1. YAsSe (Pnma): DFT (PBE) mass density 5.93 g cm⁻³, energy above the lowest-energy combination of other phases 30 meV atom⁻¹, cohesion energy 4.69 eV/atom
2. K2AgF4 (potassium tetrafluoroargentate(II)) (Cmce): DFT (PBE) mass density 3.36 g cm⁻³, energy above the lowest-energy combination of other phases 18 meV atom⁻¹, cohesion energy 3.36 eV/atom, DOS at EF 0.29 per eV per atom
3. barium protactinium uranium oxide BaPaUO6 (P212121): r²SCAN+U mass density 7.56 g cm⁻³, energy above the lowest-energy combination of other phases 18 meV atom⁻¹
4. nickel oxide Ni3O4 (C2/m): r²SCAN+U mass density 5.83 g cm⁻³, DOS at EF 0.12 per eV per atom
5. rhodium ruthenium oxide RhRuO4 (I41md): DFT (r2SCAN) mass density 7.12 g cm⁻³, cohesion energy 4.95 eV/atom, DOS at EF 0.414 per eV per atom
6. TlTiB2O5F (Cc): DFT (r2SCAN) mass density 4.64 g cm⁻³, cohesion energy 6.08 eV/atom
7. full-Heusler ScPd2Sn: DFT (PBE) mass density 8.74 g cm⁻³, cohesion energy 4.54 eV/atom, DOS at EF 0.47 per eV per atom
8. lithium zinc aluminum sulfide Li3ZnAlS4 (P21): DFT (r2SCAN) mass density 2.41 g cm⁻³, energy above the lowest-energy combination of other phases 25 meV atom⁻¹, cohesion energy 3.76 eV/atom